DFT results

Crystal  Case  Theory  Remark  Transition level above valence band of amorphous InGaZn4O7 (+1/-1) [eV]
Ga-on-Hf substitutional defect near the amorphous HfO₂/amorphous InGaZn₄O₇ heterointerface  interface 2, depth 0.4 Å into a-HfO₂, 7 oxygen neighbors  TASK  one site in one model; involves a charge at which the stack's own anions bond to each other; the same calculation in HSE06 missed its lab check  0.50